Calculated properties

| Formula | Symmetry | System | Theory | Result |
|---|---|---|---|---|
| Au2 Ge4 Rh2 Sr3 | Immm | - | DFT-r2SCAN | spectral reflectance R(λ) at 450 nm 43 %; spectral reflectance R(λ) at 550 nm 49 %; spectral reflectance R(λ) at 633 nm 52 %; spectral reflectance R(λ) at 650 nm 53 % |
| Ag1 Au12 Pd5 | C2/m | - | DFT-r2SCAN | average Bader volume per Pd atom 15.4 Å³; average Bader volume per Ag atom 14.8 Å³; average Bader volume per Au atom 17.4 Å³ |
| Ac3 Np1 Rb4 Te8 | R-3m | 237Np Mössbauer parameters | r2SCAN+rVV10 | chemical isomer shift of neptunium with respect to NpAl2 27 mm/s |
| In12 Pd1 Y4 | Im-3m | - | DFT-r2SCAN | Drude plasma frequency 3.07 eV; RMS Fermi velocity 5.97 ×10⁵ m/s; interconnect figure of merit ρλ 34.0 ×10⁻¹⁶ Ω m² |
| Rb3LaY2S6 | C2/m | - | r2SCAN+rVV10 | EFG Vzz (La) 7.25 ×10²¹ V/m²; asymmetry parameter η of the La EFG tensor 0.02; absolute value of the nuclear quadrupole coupling constant of lanthanum 36.1 MHz; frequency of the uppermost La NQR line 7.73 MHz; EFG Vzz (Y) 2.05 ×10²¹ V/m²; asymmetry parameter η of the Y EFG tensor 0.02 |
| CaYGa | Cmcm | - | DFT-r2SCAN | hyperbolic bandwidth 0.00 eV; avg. Im ε_inter for λ from 800 to 2500 nm 27 |
| As3 Ba1 Cu1 Hf1 | Cmcm | - | DFT-r2SCAN | wavelength of the reflectance dip 540 nm; dip reflectance 35 % |
| Ca3Cu2Zn3 | Cmcm | - | DFT-r2SCAN | interband imaginary permittivity ε″ at 0.5 eV 96; interband imaginary permittivity ε″ at 0.75 eV 57; interband imaginary permittivity ε″ at 1 eV 41; interband imaginary permittivity ε″ at 1.25 eV 26; interband imaginary permittivity ε″ at 1.5 eV 19; interband imaginary permittivity ε″ at 2 eV 13 |
| H6 Mg2 Na2 Ni1 | Pnma | - | DFT-r2SCAN | absolute value of the nuclear quadrupole coupling constant of nickel 1.94 MHz; frequency of the uppermost Ni NQR line 0.983 MHz |
| Sr2ScGaO5 | Ima2 | - | DFT-r2SCAN | EFG Vzz (Sr) 5.19 ×10²¹ V/m²; asymmetry parameter η of the Sr EFG tensor 0.60; absolute value of the nuclear quadrupole coupling constant of strontium 38.2 MHz; frequency of the uppermost Sr NQR line 6.18 MHz; EFG Vzz (Sc) 6.35 ×10²¹ V/m²; asymmetry parameter η of the Sc EFG tensor 0.31 |
| Ag2 O7 Se2 | P-1 | - | DFT-r2SCAN | ratio of bulk modulus to shear modulus 3.23; longitudinal sound velocity 3.15 km/s; transverse sound velocity 1.48 km/s; mean sound velocity vm 1.66 km/s; ΘD 204 K; lower limit of lattice thermal conductivity 0.58 W m⁻¹ K⁻¹ |
| C14H15NO2S | P-1 | - | r2SCAN+rVV10 | n(N 2p) per atom summed over filled states 4.0; band center ε_2p − E_VBM of occupied N states -4.65 eV; n(S 3p) per atom summed over filled states 1.5; band center ε_3p − E_VBM of occupied S states -7.06 eV |
| Ba1 Pd1 Sn2 | R-3m | - | DFT-r2SCAN | absolute value of the nuclear quadrupole coupling constant of palladium 44.3 MHz; frequency of the uppermost Pd NQR line 13.3 MHz; EFG Vzz (Sn) -1.90 ×10²¹ V/m²; asymmetry parameter η of the Sn EFG tensor 0.00 |
| EuIrAl4Si2 | P4/mmm | - | DFT-r2SCAN | unscreened Drude plasma energy 3.19 eV; unscreened plasma energy (minimum over polarisation directions) 2.70 eV; lowest-energy plasmon 16.45 eV; solar absorptance of an opaque sample 47 %; visible transmittance T_vis at a film thickness of 10 nm 24 %; hyperbolic bandwidth 0.00 eV |
| Ge1 Hf1 Ir1 | Pnma | - | DFT-r2SCAN | Re(ε) at 633 nm 10; optical dielectric constant (imaginary part, 633 nm) 22 |
| Br6 Fr2 K1 Sb1 | Fm-3m | - | r2SCAN+rVV10 | band center ε_4p − E_VBM of occupied Br states -1.77 eV |